Calculated properties

## polar orthorhombic (Pca21) HfO2 with Sc on 6.25% of the cation sites and H on 3.12% of the anion sites, stress-free, one quasi-random Hf30Sc2O62H2 cell, uniform polarization reversal with the polar and spacer layers swapping roles
PBEsol results
remark: the same calculation in r2SCAN+rVV10 missed its lab check; another path to the same state is lower; real films switch at far lower fields
intrinsic coercive field for forward switching, from the steepest slope of the energy path: 18.1 MV/cm
homogeneous-switching coercive field from the path's steepest slope, backward: 15.4 MV/cm

## Mg,Ta-codoped polar orthorhombic Hf0.5Zr0.5O2 (Pca2₁) with 6.25% Mg and 12.5% Ta on the cation sites, stress-free, one quasi-random Hf13Zr13Ta4Mg2O64 cell, uniform polarization reversal through the tetragonal structure
LDA results
remark: the same calculation in r2SCAN+rVV10 missed its lab check; the tetragonal structure is distorted; real films switch at far lower fields
intrinsic coercive field for forward switching, from the steepest slope of the energy path: 10.6 MV/cm
homogeneous-switching coercive field from the path's steepest slope, backward: 14.0 MV/cm

## La,Sc-codoped polar orthorhombic (Pca2_1) ZrO2 with La on 6.25% and Sc on 6.25% of the cation sites and compensating vacancies on 3.12% of the O sites, stress-free, one quasi-random Zr28La2Sc2O62 cell, uniform polarization reversal with the polar and spacer layers swapping roles
r²SCAN results
remark: the same calculation in r2SCAN+rVV10 missed its lab check; a more distorted form of the stress-free polar phase is lower; includes an atom's hop to another site; real films switch at far lower fields
intrinsic coercive field for forward switching, from the steepest slope of the energy path: 6.5 MV/cm
homogeneous-switching coercive field from the path's steepest slope, backward: 5.7 MV/cm

## Zn and Si co-doped wurtzite AlN (16.7% and 16.7% of cation sites, respectively), (0001) film at -1% biaxial strain, one quasi-random Al32Zn8Si8N48 cell, uniform polarization reversal through the layered hexagonal structure
PBEsol results
remark: the same calculation in r2SCAN+rVV10 missed its lab check; real films switch at far lower fields
intrinsic coercive field for forward switching, from the steepest slope of the energy path: 43.7 MV/cm
homogeneous-switching coercive field from the path's steepest slope, backward: 44.7 MV/cm